Simulation summary

At the r²SCAN level, C4CaLa2Ru (space group C2/m) shows a nearest neighbours (C–C) of 1.32 Å, a nearest neighbours (Ru–C) of 1.99 Å, a nearest neighbours (La–C) of 2.59 Å and a nearest neighbours (Ca–C) of 2.73 Å.